Computed values

HSE06 predicts that a neutral Te vacancy (3-fold site) in Nb2Te3 [P21/m] (30-atom cell, Te-rich) (remark: doubtful: it includes the strain energy of another functional's geometry) has an E_form of 3.0 eV.
PBEsol predicts that the (101) facet of CoAuSn4 [P4/mmm] (11.1 Å thick layer) has a surface energy per unit area of 0.6 J m⁻².